First-principles data

rev-vdW-DF2//r²SCAN+rVV10 gives bis(acetylacetonato)dioxomolybdenum adsorbed on a full inhibitor layer of aniline (bound by aniline → C6H6N* + ½ H2; 4.5 per nm²), less one molecule per cell, on clean (100) surface of TiN (1.78 nm² cell) (remark: not checked against measurements; it binds more strongly between the inhibitors; its electronic state is in doubt) an energy of molecular adsorption, with negative values meaning bound of -0.76 eV. HSE06-D3(BJ)//r²SCAN+rVV10 predicts that tricarbonyl(trimethylenemethane)ruthenium adsorbed on a full inhibitor layer of phenylphosphonic acid (bound by PhPO3H2 + OH* → PC6H6O3* + H2O; 3.4 per nm²), less one molecule per cell, on a-SiO2 with a surface OH coverage of 4.1 per nm² (1.45 nm² cell) (remark: not checked against measurements; one patch of a glass that a learned potential made; the slab has a lower form) has an energy of molecular adsorption, with negative values meaning bound of -0.87 eV. r²SCAN+rVV10 gives bis(cyclopentadienyl)cobalt adsorbed on a full inhibitor layer of butanethiol (bound by BuSH → C4H9S* + ½ H2; 5.7 per nm²) on clean (0001) surface of ruthenium (1.57 nm² cell) (remark: not checked against measurements) an energy of molecular adsorption, with negative values meaning bound of -0.53 eV. rev-vdW-DF2//r²SCAN+rVV10 gives dimethylbis(methylcyclopentadienyl)hafnium adsorbed on a full inhibitor layer of acetylacetone (enol) (bound by Hacac + OH* → C5H7O2* + H2O; 3.3 per nm²) on amorphous HfO2 with 6.7 OH per nm² (1.19 nm² cell) (remark: not checked against measurements; one patch of a glass that a learned potential made) an energy of molecular adsorption, with negative values meaning bound of -0.64 eV. optB88-vdW//r²SCAN+rVV10 predicts that tricarbonyl(cycloheptatriene)molybdenum adsorbed on a full inhibitor layer of butylphosphonic acid (bound by BuPO3H2 → PC4H10O3* + ½ H2; 5.4 per nm²) on clean (110) surface of tungsten (1.48 nm² cell) (remark: not checked against measurements) has an energy of molecular adsorption, with negative values meaning bound of -0.81 eV. rev-vdW-DF2//r²SCAN+rVV10 gives tricarbonyl(trimethylenemethane)ruthenium adsorbed on a full inhibitor layer of 1-hexene (bound by BuCHCH2 → C6H11* + ½ H2; 2.7 per nm²) on clean (111) surface of copper (1.48 nm² cell) (remark: not checked against measurements) an energy of molecular adsorption, with negative values meaning bound of -0.63 eV.